First-principles data

Calculations on monoclinic Li2 S6 Sc2 Si1 [Cc] with GGA-PBEsol yield a B0 of 31 GPa.
Calculations on hexagonal Cu1 Sr1 [P63/mmc] with vdW-DF-cx yield a B0 of 32 GPa.
Calculations on V3Mo2 [R-3m] with PET-OMat-S (machine-learned potential) yield a B0 of 206 GPa.
With MACE-MPA-0 (machine-learned potential), we obtain for IrRh2Co2Pt3 [Fmmm] a B0 of 263 GPa.